Computed values

r2SCAN gives La3CoGa10 in Pmmm, orthorhombic a reflectivity (450 nm) of 53 %, a reflectivity (550 nm) of 54 %, a reflectivity (633 nm) of 53 % and a reflectivity (650 nm) of 53 %.
r2SCAN gives Y2Au4Zn3 in Cmce, orthorhombic a reflectivity (450 nm) of 58 %, a reflectivity (550 nm) of 63 %, a reflectivity (633 nm) of 67 % and a reflectivity (650 nm) of 67 %.
r2SCAN gives Sc2AuAl in Amm2, orthorhombic a reflectivity (450 nm) of 42 %, a reflectivity (550 nm) of 52 %, a reflectivity (633 nm) of 52 % and a reflectivity (650 nm) of 54 %.
r2SCAN predicts that TaNb2Sb in P42/mmc, tetragonal has a reflectivity (450 nm) of 56 %, a reflectivity (550 nm) of 56 %, a reflectivity (633 nm) of 54 % and a reflectivity (650 nm) of 55 %.
r2SCAN gives Sc6Ge2SbSe3 in C2/m, monoclinic a reflectivity (450 nm) of 39 %, a reflectivity (550 nm) of 39 %, a reflectivity (633 nm) of 44 % and a reflectivity (650 nm) of 44 %.
r2SCAN gives RhPt2Ge4 in R-3m, rhombohedral a reflectivity (450 nm) of 51 %, a reflectivity (550 nm) of 48 %, a reflectivity (633 nm) of 52 % and a reflectivity (650 nm) of 55 %.
r2SCAN gives LiBi in P4/mmm, tetragonal a reflectivity (450 nm) of 69 %, a reflectivity (550 nm) of 66 %, a reflectivity (633 nm) of 83 % and a reflectivity (650 nm) of 86 %.
r2SCAN predicts that YNi2IrB in P4/mmm, tetragonal has a reflectivity (450 nm) of 46 %, a reflectivity (550 nm) of 51 %, a reflectivity (633 nm) of 53 % and a reflectivity (650 nm) of 52 %.